First-principles data

* MoSi2 [No. 139], self-supporting film (orientation (110), thickness 1.13 nm), conduction along [1-10] at 300 K, 5 atomic planes thick: RPBE on rescaled r²SCAN geometries (remark: not checked against measurements) width-normalized ballistic conductance 5.66 G₀/nm, ballistic conductance per unit cross-sectional area 0.384 ×10¹⁵ S/m², ballistic conductance per area normalized to the bulk value 3.32, σ/σ_bulk (same constant τ) 2.37